Calculated properties

Formula, Case, Method, Remark, Relative energy of the initial state (zero: separated neutral dangling bond and H₂O gas molecule) [eV]
"Si dangling-bond defect backed by Ge, O and Si, one each, near the interface of HfO₂/SiO₂ on Si₀.₇₅Ge₀.₂₅(001) strained to Si", "0.6 Å into the Si0.75Ge0.25 from interface 1, the upper (001) face of Si0.75Ge0.25 against SiO2, total charge 0, reaction: Si• + H2O → Si-OH + H", LC-ωPBE, "one path at one site in one model; the released atom ends up bonded, not free; an end point may not be fully relaxed; the path dips below its start; not checked against measurements", 0.07
"unsaturated bond on a Ga atom bonded to three N atoms, close to the interface of SiO₂ on the polar faces of Al₀.₂₅Ga₀.₇₅N", "0.6 Å into the Al0.25Ga0.75N from interface 1, the metal face, (0001), of Al0.25Ga0.75N against SiO2, total charge 0, reaction: Ga• + H2O → Ga-OH + H", r²SCAN+rVV10, "one path at one site in one model; the released atom ends up bonded, not free; not checked against measurements", -2.45